DFT results

Task: estimate the DFT (PBEsol) result for WTi2VO8 (C222).
Answer: magnetic moment 0.20 μB/atom

Q: What does r2SCAN meta-GGA give for Co2FeNbO6 (P21/c)?
A: The magnetic moment is 0.10 μB/atom.

Task: estimate the r2SCAN meta-GGA result for KCo2Se2 (I4/mmm) (at 1.5 GPa).
Answer: magnetic moment 0.85 μB/atom

Task: estimate the PBE+U result for RbFeRhF6 (Imma).
Answer: magnetic moment 0.00 μB/atom

Task: estimate the DFT (PBE) result for MgRuO3 (R-3) (on the lattice of MgFeO3).
Answer: magnetic moment 0.08 μB/atom

Q: What does PBE+U give for Zn2MnFe3O8 (C2/m)?
A: The magnetic moment is 0.07 μB/atom.

Task: estimate the DFT (PBEsol) result for cubic Mg4 N4 Re1 (#215) (-3% biaxial strain in the (001) plane).
Answer: magnetic moment 0.19 μB/atom

Q: What does r2SCAN+rVV10 give for rhombohedral Co1 Cs2 F6 Na1 (#166) (+0.5% biaxial strain in the (0001) plane)?
A: The magnetic moment is 0.40 μB/atom.